| Crystal | Symmetry | System | Theory | Remark | Result |
|---|---|---|---|---|---|
| short-circuited Mo(110)/Hf<sub>0.5</sub>Zr<sub>0.5</sub>O<sub>2</sub>(001)/Mo(110) capacitor with a polar Pca2_1 film | - | 8 cation planes thick, ordered alloy, bcc Mo strained to fit the film, abrupt single-domain model, polarization counted from cubic fluorite, polarized from bottom to top, with one added O atom between cation planes 1 and 2 from the bottom, one per 79 Å², neutral cell, planes counted from the interface that the polarization points away from | r²SCAN+rVV10 | not checked against measurements; the defect may be spread over several sites | cation–anion polar displacement along the film normal in cation plane 2 0.33 Å; cation–anion polar displacement along the film normal in cation plane 3 0.24 Å; cation–anion polar displacement along the film normal in cation plane 4 0.25 Å; cation–anion polar displacement along the film normal in cation plane 5 0.26 Å; cation–anion polar displacement along the film normal in cation plane 6 0.26 Å; cation–anion polar displacement along the film normal in cation plane 7 0.25 Å |
| CH<sub>3</sub>OH(ads) → CH<sub>3</sub>(ads) + OH(ads) on Cp-precovered Rh(211) (1.7 (Cp) per nm²) | - | 1.78 nm² cell | harmonic transition-state theory on RPBE//rev-vdW-DF2 | the layer rearranges into a higher form than its reference, and a lower one may exist; the search may have missed a lower arrangement of the layer | base-10 logarithm of the forward reaction rate constant in s⁻¹ at 200 °C -6.9; base-10 logarithm of the forward reaction rate constant in s⁻¹ at 300 °C -3.4; base-10 logarithm of the forward reaction rate constant in s⁻¹ at 400 °C -0.9; common logarithm of the rate constant of the back reaction in s⁻¹ per site, at 300 °C and unit coverages -12.4; decadic logarithm of the reactive sticking coefficient at 300 °C in the absence of blocking by the layer -20.5 |
| amorphous In-Ga-Zn oxide (In:Ga:Zn = 2:1:3) | - | O atom (bonded to 1 In and 3 Zn; 3.31 Å from the defect) at interstitial H (charge +1; as a hydroxyl; nearest metals Ga at 2.4 Å, In at 2.5 Å, Zn at 2.6 Å, Zn at 2.7 Å and In at 3.2 Å) | HSE06 on r²SCAN geometries | such values missed their lab check; a learned potential made the glass; includes a lasting rearrangement of the glass | C_Q(¹⁷O) -2.05 MHz |
| reaction Sc(cyclo[C(CH2)CHCHCHCH])(MeCp)2* → Sc(MeCp)2* + cyclo[C(CH2)CHCHCHCH]* on Sc/Si-terminated ScSi(010) (axes c < a < b) | - | - | harmonic transition-state theory on r²SCAN+rVV10//rev-vdW-DF2 | the same calculation in rev-vdW-DF2 missed its lab check on barriers; an adsorbate's ring lies on the surface, and has nearly left its metal | base-10 logarithm of the forward reaction rate constant in s⁻¹ at 200 °C 8.7; base-10 logarithm of the forward reaction rate constant in s⁻¹ at 300 °C 9.6; base-10 logarithm of the forward reaction rate constant in s⁻¹ at 400 °C 10.2 |
| gas-phase reaction e + WF<sub>4</sub>(OH) → OH⁺ + WF<sub>4</sub> + 2e | - | - | CCSD(T)//ωB97X-D3(BJ) | not checked against measurements | thermochemical reaction threshold ΔE(0 K) 16.83 eV |
| a single Pd adatom at a close-packed step of Al(100) | - | - | GGA-PBEsol | the same calculation in r2SCAN+rVV10 missed its lab check on barriers | diffusion barrier for hops on the terrace above the step 1.229 eV; hop barrier for an adatom attached at the step's foot, moving along the step 0.616 eV; barrier for adatom descent by rolling over the step edge, from the upper-edge site 1.422 eV; Ehrlich–Schwoebel barrier for hopping (step-descent saddle energy minus terrace saddle energy) 0.251 eV; push-out barrier for step descent, from the upper edge 0.322 eV; E<sub>ES</sub> (exchange), descent saddle relative to terrace saddle -0.849 eV |
| the gas-phase protolysis WOCl2I2 + HI → WOClI3 + HCl | - | - | transition-state theory with Eckart tunneling on PW6B95-D3(BJ)//ωB97X-D3(BJ) | the same calculation in ωB97M-V missed its lab check on rates | log10(k<sub>∞</sub>/cm³ molecule⁻¹ s⁻¹) at 100 °C -19.4; log10(k<sub>∞</sub>/cm³ molecule⁻¹ s⁻¹) at 200 °C -18.2; log10(k<sub>∞</sub>/cm³ molecule⁻¹ s⁻¹) at 300 °C -17.3; log10(k<sub>∞</sub>/cm³ molecule⁻¹ s⁻¹) at 400 °C -16.7 |
| amorphous In-Zn oxide (In:Zn = 1:2) | - | Zn atom (bonded to 4 O at 1.97 to 2.08 Å), defect-free, quenched sample 4 | LAK on r²SCAN geometries | such values missed their lab check; a learned potential made the glass | ⁶⁷Zn quadrupole coupling C_Q (eQV_zz/h) -18.5 MHz |
| HfO<sub>2</sub>/SiO<sub>2</sub> on a (001)-oriented silicon substrate | - | O vacancy (charge 0; 0.1 Å into the amorphous SiO2 from the SiO2/HfO2 interface nearest the channel's upper face; nearest its centre are Si at 1.2 Å, Hf at 1.9 Å and O at 2.3 Å) in a stack | PBEsol on HSE06 geometries | atoms' shifts narrowly missed their lab check; one small model of the interface | initial-state Hf 4f XPS shift produced by the defect at a single atomic site 2.6 Å from its center -0.21 eV; initial-state O 1s XPS shift produced by the defect at a single atomic site 2.7 Å from its center 0.12 eV; defect-induced ΔE<sub>B</sub>(O 1s) (initial state, averaged over 2 atoms 2.8 Å from the defect center) 0.03 eV; initial-state O 1s XPS shift produced by the defect at a single atomic site 3.5 Å from its center 0.10 eV; initial-state Hf 4f XPS shift produced by the defect at a single atomic site 3.7 Å from its center -0.05 eV; defect-induced initial-state O 1s binding-energy shift for one atom 3.7 Å from the defect center (lower-valued of 2 site types at that distance) 0.09 eV |
| short-circuited metal-ferroelectric-metal capacitor with (001)-oriented Pca21 Hf<sub>0.5</sub>Zr<sub>0.5</sub>O<sub>2</sub> and CoAl(110) electrodes | - | 8 cation planes thick, ordered alloy, CsCl-type CoAl strained to fit the film, abrupt single-domain model, polarization counted from cubic fluorite, polarized from bottom to top, with one O vacancy in the outermost layer at the bottom interface, one per 79 Å², neutral cell | RPBE on r²SCAN+rVV10 geometries | not checked against measurements; the electrode is strained by up to 6.9% | ΔE<sub>vac</sub> (ref. O<sub>2</sub>, 0 K, uncorrected) 3.50 eV |
| α-quartz SiO2(10-10) with 7.6 vicinal silanols per nm² | - | etch step (*O)3SiF + Cl2(g) → (*O)2SiClF + *OCl (Cl2 breaking the Si-O back bond), 1.31 nm² cell | r²SCAN+rVV10 | not checked against measurements; the reference surface relaxed to a lower form | reactant adsorption energy (negative if bound) -0.36 eV; relative energy of the product (separated reactants = 0) 2.34 eV; net energy change from non-interacting reactants to product at the preferred site among those tested 1.63 eV |
| second transition state in the aqueous oxidation of the Si-Si bond of SiH-Si at a corner of a ten-atom cage cut from silicon and capped with H, as on a (111) face (a cluster model of silicon) by H2O2 with NH3 | - | 3 further explicit waters, etchant at 1 mol/L, its parts already together, multistep oxidation; at this point: Si-O forms, Si-Si breaks and O-O breaks | B3LYP-D4/C-PCM | - | Si-Si bond distance (bond to the leaving group) 2.518 Å; abs(ν<sub>imag</sub>) 292 cm⁻¹; Si···O distance for the bond being formed 2.611 Å; angle of the bond being formed to the leaving-group bond 40 deg |
| amorphous GaZnO_x (Ga/Zn = 1/5) | - | O atom (bonded to 1 Ga and 3 Zn; 3.22 Å from the defect) at interstitial H (charge +1; as a hydroxyl; nearest metals Zn at 2.5 Å, Zn at 2.5 Å, Zn at 2.6 Å, Zn at 2.8 Å and Zn at 2.9 Å) | r²SCAN | such values missed their lab check; a learned potential made the glass; includes a lasting rearrangement of the glass | C_Q(¹⁷O) 1.87 MHz; asymmetry parameter η of the electric field gradient tensor 0.87 |
| indium gallium zinc oxide | P2/m | F–Al defect pair (F<sub>i</sub>–Al<sub>Ga</sub>), with its cations ordered, net spin 1 μB at charge 0 and 0 μB at charge -1 | DD-r²SCAN | - | (-/0) CTL above the VBM 1.63 eV; (-/0) CTL below the CBM 2.46 eV |
| amorphous GaZnO_x (Ga/Zn = 5/1) | - | Ga atom (bonded to 5 O; 3.54 Å from the defect) at interstitial H (charge +1; as a hydroxyl; nearest metals Ga at 2.4 Å, Ga at 2.4 Å, Ga at 2.8 Å, Zn at 2.9 Å and Ga at 3.0 Å) | r²SCAN | not checked against measurements; a learned potential made the glass; without the cell's charged background, about 0.2 eV higher per unit of positive charge; with the core hole its sign may differ | Ga 1s binding energy shift without final-state effects, relative to the Ga average in the defect-free film 0.25 eV; Ga 1s binding energy shift in the initial-state approximation, relative to the same atom without the defect 0.09 eV |
| the aqueous cleavage of the Si-Ge bond of SiH(OH)2-GeH3 (a cluster model of SiGe) by acid hydrolysis with H3O⁺ | - | 3 further explicit waters, etchant at 1 mol/L, direct path with no adduct | r²SCAN-D4/SMD//B3LYP-D4 | this method missed its lab check; probably too high, as the hydronium must stay beside the bond | free energy of the pre-reaction complex with respect to the isolated reactants at 25 °C 25.9 kJ mol⁻¹; G<sub>rel</sub>(TS1) for Si-O formation, Si-Ge scission and H transfer (T = 25 °C, separated reactants = 0) 114.6 kJ mol⁻¹; relative Gibbs energy ΔG of the intermediate (bond cleaved, incoming group bound to the central atom, 25 °C, separated reactants as zero) 86.4 kJ mol⁻¹; Gibbs energy ΔG at 25 °C of transition state 2 (2 hydrogen transfers) referenced to infinitely separated reactants 78.6 kJ mol⁻¹; product-complex free energy at 25 °C, referenced to the free reactants -55.2 kJ mol⁻¹ |
| amorphous In-Zn oxide (In:Zn = 1:5) | - | Zn atom (bonded to 4 O; 3.65 Å from the defect) at an O vacancy holding one H (charge -1; as H on metal; the missing O was bonded to 4 Zn; nearest metals Zn at 1.9 Å, Zn at 1.9 Å, Zn at 2.0 Å, Zn at 2.5 Å and In at 3.0 Å) | LAK on r²SCAN geometries | such values missed their lab check; a learned potential made the glass; it may ionize in a larger cell; metals trap two of the electrons, and in HSE06 such forms are almost never as stable as charge +1 | ⁶⁷Zn quadrupole coupling C_Q (eQV_zz/h) 15.9 MHz |
| wurtzite GaN with 16.7% Zn and 16.7% Ti on the cation sublattice | - | (0001) film at 0% biaxial strain, one quasi-random Ga32Zn8Ti8N48 cell, lowest unconstrained path found for polarization reversal in 48 formula units | r²SCAN | not checked against measurements | ferroelectric switching barrier 93.6 meV per formula unit |
| C-type yttrium sesquioxide | - | H–F defect pair (H<sub>i</sub>–F<sub>O</sub>), charge -1, spin 1/2, about C1 symmetry, nucleus: O with 4 Y at 2.22 to 2.28 Å, 4.02 Å from the atom with the most spin | r²SCAN on HSE06 geometries | - | C<sub>Q</sub>(¹⁷O) -0.88 MHz; net spin within the atom's Voronoi cell 0.064 electrons |
| β-Si<sub>3</sub>N<sub>4</sub>(0001) with respective NH<sub>2</sub> and NH surface densities of 6.0 and 6.0 nm⁻² | - | reaction N-H* + AlBr3 → N-AlBr2* + HBr (first ligand exchange), 1.50 nm² cell | transition-state theory on rev-vdW-DF2//r²SCAN+rVV10 | r2SCAN+rVV10 missed its lab check on barriers; a higher saddle may lie on the way; the products lie above the transition state; the saddle may be that of another motion | base-10 logarithm of the forward reaction rate constant (s⁻¹) from the adsorbed complex at 100 °C -3.3; base-10 logarithm of the forward reaction rate constant (s⁻¹) from the adsorbed complex at 200 °C 0.3; base-10 logarithm of the forward reaction rate constant (s⁻¹) from the adsorbed complex at 300 °C 2.6; base-10 logarithm of the forward reaction rate constant (s⁻¹) from the adsorbed complex at 400 °C 4.3 |
| amorphous indium antimony oxide (In:Sb = 5:1 in atomic ratio) with interstitial hydrogen | - | mean over sites | HSE06 (relaxed in HSE06) | a learned potential made the glass; not checked against measurements; in r2SCAN it would probably ionise first at some sites | lowest barrier for a single H hop between metal atoms, charge state -1 0.55 eV |
| single Mo adatom on Cu(111) with Mn in a quarter of its top layer | - | - | r²SCAN+rVV10 | not checked against measurements; the search for paths was incomplete; functionals disagree on its spin; the added element's arrangement is assumed | lowest-barrier direction's hop activation energy 0.037 eV |
| reaction RhF<sub>6</sub>* → RhF<sub>5</sub>* + F* on Si-terminated MnP-type RhSi(011) (axes b < a < c) precovered with 12.6 H per nm² | - | 1.58 nm² cell | optB88-vdW//rev-vdW-DF2 | the same calculation in rev-vdW-DF2 missed its lab check on clean surfaces' barriers; any barrier to entering the layer is left out | energy of the activated complex relative to the reactant in the gas phase -5.26 eV |
| H-substituted cubic SrTiO<sub>3</sub> (Pm-3m) ([H] = 2.1×10²¹ cm⁻³, 4.17% of O sites) | - | periodic array of neutral dopants, at the undoped r2SCAN lattice, no spin-orbit coupling | r²SCAN | not checked against measurements | electron–dopant scattering potential (rms matrix element × cell volume) for states 0.80 Å⁻¹ apart and 0.09 eV from the band edge 5 eV Å³ |
| gas-phase ligand-exchange reaction TaH<sub>3</sub>F<sub>2</sub> + AlH<sub>3</sub> → TaH<sub>4</sub>F + AlH<sub>2</sub>F | - | - | collision-limit rate theory on PBE0-D3(BJ)//ωB97X-D3(BJ) | not checked against measurements; no saddle was found, and the real rate may be far lower; the pair may be trapped as a complex | upper-bound log₁₀[k<sub>∞</sub>(100 °C)/(cm³ molec⁻¹ s⁻¹)] -14.7; upper-bound log₁₀[k<sub>∞</sub>(200 °C)/(cm³ molec⁻¹ s⁻¹)] -13.3; upper-bound log₁₀[k<sub>∞</sub>(300 °C)/(cm³ molec⁻¹ s⁻¹)] -12.3; upper-bound log₁₀[k<sub>∞</sub>(400 °C)/(cm³ molec⁻¹ s⁻¹)] -11.6 |
| rutile titanium(IV) oxide | - | Ir on the Ti site (IrTi), net spin 3 μB at charge +2 and 2 μB at charge +1 | DD-r²SCAN | depends on the cell's size; such values missed their lab check | E<sub>rel</sub> (q = +2, from the q = +1 geometry) 0.80 eV; S<sub>HR</sub> in charge state +2, from the geometry of charge state +1 15; 1D effective phonon energy ħΩ, charge +2, +2/+1 CCD 44 meV; E<sub>rel</sub> (q = +1, from the q = +2 geometry) 0.85 eV; S<sub>HR</sub> in charge state +1, from the geometry of charge state +2 16; 1D effective phonon energy ħΩ, charge +1, +2/+1 CCD 44 meV |
| Al<sub>2</sub>O<sub>3</sub>/In<sub>0.5</sub>Ga<sub>0.5</sub>As(001) with the substrate ending in a cation plane | - | As atom (bonded to 1 Si at 2.41 Å, 1 Ga at 2.61 Å and 2 In at 2.67 to 2.73 Å; bonded to the added Si; 1.9 Å into the In0.5Ga0.5As from the interface) at a Ga dangling bond (backed by two As and one O) with Si in place of the Ga (charge +2; 0.9 Å into the In0.5Ga0.5As from the interface) in a stack | r²SCAN ΔSCF on HSE06 geometries | atoms' shifts narrowly missed their lab check; one small model of the interface; the alloy is an ordered stand-in; includes a wider rearrangement of the stack; the defect has rebonded away from its first site | As 3d BE shift (reference: mean line position inside defect-free In<sub>0.5</sub>Ga<sub>0.5</sub>As) 1.09 eV |
| periclase (magnesium monoxide) | - | B–Al defect pair (BMg–AlMg), charge +1, spin 1/2, about Cs symmetry, nucleus: Al with 6 O at 1.91 to 2.07 Å, part of the defect, 3.5 Å from the atom with the most spin | r²SCAN on HSE06 geometries | - | net spin within the atom's Voronoi cell -0.001 electrons |
| cobalt metal | Fm-3m | Cl atom adsorption on the (111) surface, unreconstructed, with the B step (close-packed, with a triangular microfacet), on the vicinal (332) surface with terraces 11.3 Å wide, one Cl per 7.3 Å of step, with Cl in the terrace's middle, in an hcp hollow, bonded to 3 Co of the terrace | GGA-PBEsol | - | local magnetic moment on Cl 0.1 Bohr magnetons |
| hafnium zirconate | Pc | Ta–La defect pair (TaHf–LaZr), polar orthorhombic phase, Hf and Zr in alternate (001) planes, charge +1, spin 1/2, about C1 symmetry, nucleus: La with 8 O at 2.29 to 2.88 Å, part of the defect, 2.32 Å from the atom with the most spin | PBEsol on HSE06 geometries | a lower, rearranged state exists; the isotropic part lacks core polarization | isotropic HFCC for lanthanum-139 80.5 MHz; anisotropic HF constant b of ¹³⁹La (defined by A∥ = a + 2b) 51.3 MHz |
| hydroxylated α-Al2O3(0001), with 5.1 terminal OH and 5.1 bridging OH per nm² | - | recoil ejection of OH from the surface, kick along the outward normal to the group OH as a whole, which has 1 O-Al bond to the surface and whose O lies 0.61 Å below the highest atom, 1.37 nm² cell at 0 K, one trajectory after a recoil of 6.835 eV | r²SCAN molecular dynamics | - | E<sub>kin</sub>,⊥(OH) at t = 6.39 fs 5.13 eV; E<sub>kin</sub>,⊥(OH) at t = 14.08 fs 3.13 eV; E<sub>kin</sub>,⊥(OH) at t = 23.03 fs 1.82 eV; E<sub>kin</sub>,⊥(OH) at t = 36.53 fs 1.07 eV; E<sub>kin</sub>,⊥(OH) at t = 51.53 fs 0.72 eV |
| gaseous CoF(CO)2 | - | name: dicarbonylfluorocobalt | G0W0@ωB97X-D3(BJ)//ωB97X-D3(BJ) | not checked against measurements | ionisation energy of occupied level 7, counted from the highest, degenerate levels grouped 10.9 eV; ionisation energy of occupied level 8, counted from the highest, degenerate levels grouped 11.4 eV; ionisation energy of occupied level 9, counted from the highest, degenerate levels grouped 12.2 eV; ionisation energy of occupied level 10, counted from the highest, degenerate levels grouped 12.4 eV; ionisation energy of occupied level 11, counted from the highest, degenerate levels grouped 12.7 eV; ionisation energy of occupied level 12, counted from the highest, degenerate levels grouped 12.9 eV |